Computed values

- TiC in No. 225, randomly distributed N_C substitutional defects, 12% of C sites, equivalent to 5.8 per 100 total lattice sites, no thermal vibrations, isotropic average: r2SCAN + Kubo-Greenwood on PBEsol geometries (remark: not checked against measurements; over 15% unsure, as the sampled cells differ; the extrapolation to zero broadening is over 20% unsure; unreliable and perhaps mostly an artifact, as the method gives even the perfect crystal a sizable resistivity) residual resistivity 13.2 μΩ cm, residual resistivity per defect concentration 2.3 μΩ cm per % of sites
- TiSi2 in No. 70, disorder due to antisite defects, LRO parameter 0.74, ordered = 1, random = 0, no phonons, orientation-averaged: LDA + Kubo-Greenwood on PBEsol geometries (remark: not checked against measurements) residual resistivity 156 μΩ cm